Simulation summary

When In_Hf point defect close to the interface of amorphous HfO2 on amorphous InGaZnO4 (at a depth of 1.5 Å in amorphous HfO2 from interface 1, 6-fold coordinated by O) is calculated with r2SCAN meta-GGA (remark: one site in one model; shallow levels aren't counted; includes a wider rearrangement of the stack), the thermodynamically stable charge state with EF at the valence band maximum of amorphous InGaZnO4 is 1 e and the stable charge q with the Fermi energy at the amorphous InGaZnO4 conduction-band edge is -1 e.

We ran HSE06 hybrid DFT on N_O point defect close to the interface of amorphous Al2O3 on amorphous InGaZnO4 (d = 2.7 Å from interface 2 into a-InGaZnO4, first shell 1 Ga / 2 In / 1 Zn) (remark: one site in one model; shallow levels aren't counted; the defect moves or rebonds away from this site; includes a wider rearrangement of the stack; a more oxidized form may be more stable) and found that its thermodynamically stable charge state with EF at the valence band maximum of amorphous InGaZnO4 is 5 e and its stable charge q with the Fermi energy at the amorphous InGaZnO4 conduction-band edge is -1 e.

When interstitial O near the a-SiO2/a-InGaZnO4 interface (within amorphous InGaZnO4 at 4.7 Å from interface 1, bonding changes from 1 In + 1 O + 1 Zn at charge +2 to 1 Ga + 1 In + 1 Zn at charge -2) is calculated with HSE06 hybrid DFT (remark: one site in one model; shallow levels aren't counted; its depth differs with its charge), the thermodynamically stable charge state with EF at the valence band maximum of amorphous InGaZnO4 is 2 e and the stable charge q with the Fermi energy at the amorphous InGaZnO4 conduction-band edge is -2 e.